r²SCAN predicts that TiHf2C3 [P-3m1, no. 164] has a Hf 5d orbital occupancy per atom of 2.8, a Ti 3d orbital occupancy per atom of 2.6, a Ti 3d-band center vs. E_F (occupied states) of -2.83 eV, a C 2p orbital occupancy per atom of 3.3 and a C 2p-band center vs. E_F (occupied states) of -2.89 eV.
r²SCAN predicts that Mn8Ta3Hf [P3m1, no. 156] has a DOS at the Fermi level (SOC included) of 0.68 per eV per atom and an E_coh with spin-orbit coupling of 4.62 eV per atom.
r²SCAN+U predicts that MoCoSr2O6 [P21/c, no. 14] has a C11 of 239 GPa, a C12 of 94.5 GPa, a C13 of 123 GPa, a C22 of 233 GPa, a C23 of 101 GPa and a C33 of 220 GPa.
r²SCAN predicts that Co5NbSc2Si2 [P4/mbm, no. 127] has an average Bader charge of Sc of 1.60 e, an average Bader charge of Nb of 1.03 e, an average Bader charge of Co of -0.81 e and an average Bader charge of Si of -0.09 e.
r²SCAN gives InAu4Y [Cmmm, no. 65] a shear elastic modulus of 27.0 GPa, an elastic modulus (E) of 75.1 GPa, a Poisson ratio of 0.39, a crystal density of 13.9 g cm⁻³, a bulk modulus of 111 GPa and a universal anisotropic index of 1.4.
r²SCAN gives TaRhSr2O6 [Fm-3m, no. 225] an electron density-of-states effective mass of 4.0 m_e, an effective conduction band density of states (300 K) of 2e+20 cm⁻³, an E_CB2 − E_CB1 of 0.00 eV, a m_h* of 2.1 m_e, a valence-band density-of-states effective mass of 11 m_e and a N_v at 300 K of 9.8e+20 cm⁻³.
r²SCAN+rVV10 gives C28H38Br2Cu2N2P2PtS2 [P-1] a valence-band separation E_v1 − E_v2 of 0.05 eV.
r²SCAN predicts that PtCuCaO4 [C2/c, no. 15] has a B/G of 2.74, a longitudinal wave velocity of 5.08 km/s, a transverse sound velocity of 2.52 km/s, a Debye sound velocity v_D of 2.82 km/s, a Debye temp. of 369 K and a minimum lattice thermal conductivity κ_min of 1.1 W/m-K.
r²SCAN predicts that RhTi3 [Cmcm, no. 63] has a slope of ln(magnetic moment) vs. ln(volume) of 3.07 and a bulk modulus of 148 GPa.
r²SCAN+U predicts that BaMgVF6 [P-31c] has an average Bader volume per Ba atom of 26.1 Å3, an average Bader volume per Mg atom of 4.5 Å3, an average Bader volume per V atom of 10.6 Å3 and an average Bader volume per F atom of 16.3 Å3.
r²SCAN predicts that Pt3Ni2 [R-3m, no. 166] has a maximum ρλ over the transport axes of 54.3 ×10⁻¹⁶ Ω m².
r²SCAN gives Ga2Ir2MgCa [P-3m1, no. 164] a σ_abs/V for a small spherical nanoparticle in water at λ = 400–700 nm of 21 μm²/μm³ and a σ_abs/V for a small spherical nanoparticle in water at λ = 700–1350 nm of 4.4 μm²/μm³.
r²SCAN gives OsLu3 [Pnma, no. 62] an average Bader volume per Lu atom of 20.2 Å3 and an average Bader volume per Os atom of 36.8 Å3.
r²SCAN gives RuMo5V6 [Immm, no. 71] a formation energy per atom of -0.21 eV per atom.
r²SCAN predicts that GaZn3Hf4 [Pmmm, no. 47] has a DOS at E_F of 0.51 per eV per atom.
r²SCAN predicts that Al7Pd4Ca3 [C2/m, no. 12] has a C46 of 1.2 GPa.